Simulation summary

- P at the Σ11 (113)[1-10] symmetric tilt grain boundary in fcc Ir, substituting for Ir 1.7 Å from the boundary plane, one solute atom per 0.86 nm²: DFT (r2SCAN) (remark: this method missed its lab check) E_seg vs. substitutional solute in bulk Ir (E_seg < 0: segregation favored) -0.35 eV